Calculated properties

Within DFT-PBE, Fe4O3S3 in R32, No. 155 (remark: not the ground state) is found to have a calculated band gap of 0.00 eV.
Al3Se2S in Cm, No. 8 was studied in PBEsol+D3(BJ), where its calculated band gap equals 1.16 eV.
Within DFT (LDA), HfTa2S5Se in P3m1, No. 156 is found to have a calculated band gap of 0.00 eV.
Within HSE06@PBE, SiGe in Pm, No. 6 (+2% biaxial strain parallel to (001), zero out-of-plane strain) is found to have a calculated band gap of 0.68 eV. When Si0.5Ge0.5 (alloy, amorphous) is measured, the optical gap is 1.45 eV (film, hydrogenated a-Si,Ge:H, about 50 at.% Ge, glow discharge, Tauc plot).
pyrite-type RuS2 was studied in revPBE, where its calculated band gap equals 0.61 eV. Experiment gives it a band gap of 1.3 eV (pyrite, indirect, approximate, optical absorption).
LaYV2O6 in P4/mmm, No. 123 was studied in HSE03 (remark: not the ground state), where its calculated band gap equals 0.00 eV.
Within hybrid DFT (HSE06), MgMnSeTe in Pm, No. 6 is found to have a calculated band gap of 0.95 eV.
Within DFT (r2SCAN), TaW2Mo2C5 in P3m1, No. 156 (under 1.5 GPa) is found to have a calculated band gap of 0.00 eV.